DFT results

UOCl4 (I4/m) was studied in r2SCAN+D4, where its formation enthalpy equals -2.1 eV per atom.